SiH$_{4}$ on Si(100)-(2×1) with each dimer atom capped by a single F, 0.85 intact molecules per nm² | rev-vdW-DF2//r2SCAN+rVV10 (remark: not checked against measurements) | E$_{ads}$ (negative for stable adsorption): -0.21 eV